Formula	Symmetry	Case	Theory	Remark	E_surf [J m⁻²]
La₅As₄S (110)	I4/mmm	thickness t = 6.1 Å	HSE06	doubtful: it includes the strain energy of another functional's geometry	0.62